Computed values

Ni5Ru3 (Amm2)
functional: RPA@PBEsol
remark: doubtful: it includes the strain energy of another functional's geometry
ΔH_mix from the P63/mmc end members Ru and Ni: 125.8 meV per atom